Q: What does DFT (r2SCAN) give for an O atom (bonded to 2 Ga and 2 Zn; 3.75 Å from the defect) at an O vacancy with one H 2.4 Å away (charge -1; as H on metal; the missing O was bonded to 3 Ga; the metals nearest to the vacant site are Ga at 1.5 Å, Ga at 1.7 Å, Ga at 2.1 Å, Ga at 3.1 Å and Zn at 3.4 Å) in gallium zinc oxide (amorphous, 5 Ga per 1 Zn) (remark: such values missed their lab check; a learned potential made the glass; metals trap two of the electrons; the sign means little, as η is near 1)?
A: The C_Q(¹⁷O) is -2.79 MHz and the quadrupolar asymmetry is 0.93.